Calculated properties

formula, space group, case, functional, result
Ba6Bi2O11, P1, -, DFT (r2SCAN), net spin moment 0.0 μB/atom
BiPTa7, C2/m, -, r²SCAN+rVV10, calculated density 14.79 g/cm3; energy above the convex hull of competing phases 36 meV/atom; atomization energy per atom 7.43 eV per atom; density of states at the Fermi level 0.68 per eV per atom
BaCrNb4O8, P4/m, -, DFT (r2SCAN), largest local moment 1.49 μB; magnetization 0.00 T; modulus of the electron spin polarization P(EF) 0.00 %; magnetic energy difference ΔE = E_other − EFM (lowest-energy other order) -14 meV per magnetic atom
CsK4BaMg8Ga8(NO)F48·2H2O, P1, (100) surface, DFT (r2SCAN), surface formation energy 0.6 J/m2